| Compound | System | Functional | Remark | Result |
|---|---|---|---|---|
| freestanding (010)-oriented monoclinic HfO2 (P21/c) thin film with a thickness of 12 cation layers | clean surface | r²SCAN+rVV10 | not checked against measurements | effective coordination number in cation layer 1 from the surface, averaged over both faces 5.3; effective coordination number in cation layer 2 from the surface, averaged over both faces 6.5; effective coordination number in cation layer 3 from the surface, averaged over both faces 6.6; effective coordination number in cation layer 4 from the surface, averaged over both faces 6.8; effective coordination number in cation layer 5 from the surface, averaged over both faces 6.7; effective coordination number in cation layer 6 from the surface, averaged over both faces 6.8 |
| a free-standing (011) film of 4 cation layers cut from polar orthorhombic (Pca21) ZrO2 | polar axis c, 1×2 cell, with 1 × (O²⁻ added on the positive face and O²⁻ taken off on the negative face) per 76 Å² cell, faces named by its polarization as cut | r²SCAN+rVV10 | not checked against measurements; the film left that phase as it relaxed, and what it became depends on the search | effective coordination number (ECN) in cation layer 1, counting from the positively polarised face 5.7; effective coordination number (ECN) in cation layer 2, counting from the positively polarised face 6.2; effective coordination number (ECN) in cation layer 3, counting from the positively polarised face 6.1; effective coordination number (ECN) in cation layer 4, counting from the positively polarised face 5.0 |
| a free-standing (001) film of 2 cation layers cut from tetragonal (P42/nmc) Hf0.5Zr0.5O2 | indexed on a 3.6 × 3.6 × 5.2 Å cell, Hf and Zr in alternate planes, in-plane lattice relaxed, with areas as cut, bare, held to its symmetry | r²SCAN+rVV10 | not checked against measurements; keeps its phase only while its symmetry is held | effective coordination number in cation layer 1 from the surface, averaged over both faces 4.9 |
| a free-standing (100) film of 6 cation layers cut from rutile (P42/mnm) TiO2 | 2×2 cell, with 3 HCl taken up on each face per 54 Å² cell | r²SCAN+rVV10 | not checked against measurements; sensitive to the arrangement of H | ECN of cation layer 1 from the higher-vacuum-level face 5.3; ECN of cation layer 2 from the higher-vacuum-level face 5.7; ECN of cation layer 3 from the higher-vacuum-level face 5.9; ECN of cation layer 4 from the higher-vacuum-level face 5.9; ECN of cation layer 5 from the higher-vacuum-level face 5.7; ECN of cation layer 6 from the higher-vacuum-level face 5.3 |